Computed values

When Mg2Cd3S4Se (space group #160) is calculated with r²SCAN, the formation energy is -1.13 eV/atom.